Calculated properties

TM predicts that PdSe2 (Pa-3) (+2% uniaxial strain along [010]) has a strain energy per atom of 0.547 meV atom⁻¹ and a σ (uniaxial, tension positive) of 0.468 GPa.

PET-OMat-S (machine-learned potential) predicts that HfNbCoSi2 (C2/m) (+1.5% biaxial strain in the (010) plane) has a strain energy per atom of 5.438 meV atom⁻¹ and a half-trace of the in-plane stress tensor (compression negative) of 3.839 GPa.

PET-MAD-S 1.6+D3(BJ) (machine-learned potential) predicts that ordered W0.5Mo0.5AsBr (#156) (-1% biaxial strain parallel to (0001)) has a strain energy per atom of 2.904 meV atom⁻¹ and a half-trace of the in-plane stress tensor (compression negative) of -2.260 GPa.

MACE-MPA-0 (machine-learned potential) gives A15 Ti3Ir (uniaxial [001] strain of +2%) a strain energy per atom of 1.716 meV atom⁻¹ and a σ (uniaxial, tension positive) of 1.806 GPa.

vdW-DF-C09 gives Ge2Te5 (#12) ([100]–[010] shear strain: +3.6%) a strain energy per atom of 2.700 meV atom⁻¹ and a τ of 0.757 GPa.

N12 predicts that Sb4Te3 (#166) (uniaxial [11-20] strain of -1.5%) has a strain energy per atom of 1.102 meV atom⁻¹ and a σ (uniaxial, tension positive) of -0.718 GPa.

PBEsol predicts that ordered Cs2Zn0.5Cd0.5SbH (#6) (uniaxial [001] strain of -0.5%) has a strain energy per atom of 0.048 meV atom⁻¹ and a σ (uniaxial, tension positive) of -0.060 GPa.

r²SCAN+D3(BJ) predicts that C7H5NS5 (#2) (uniaxial [100] strain of -1.5%) has a strain energy per atom of 0.498 meV atom⁻¹ and a σ (uniaxial, tension positive) of -0.793 GPa.

rigid-ion Morse (force field) predicts that LiNbO3-type magnesium titanium trioxide (uniaxial [1-100] strain of +1.5%) has a strain energy per atom of 1.908 meV atom⁻¹ and a σ (uniaxial, tension positive) of 3.955 GPa.

r2SCAN predicts that LaAu6Si2 (#123) (-1.6% biaxial strain parallel to (001)) (remark: doubtful) has a strain energy per atom of 0.854 meV atom⁻¹.

r²SCAN+D3(BJ) gives C2Cl2FNS (#19) (+3.6% biaxial strain parallel to (001)) a strain energy per atom of 1.744 meV atom⁻¹ and a half-trace of the in-plane stress tensor (compression negative) of 0.380 GPa.

GFN1-xTB (tight binding) gives Ga5Al3P8 (Amm2) (-1% uniaxial strain along [001]) a strain energy per atom of 0.451 meV atom⁻¹ and a σ (uniaxial, tension positive) of -0.656 GPa.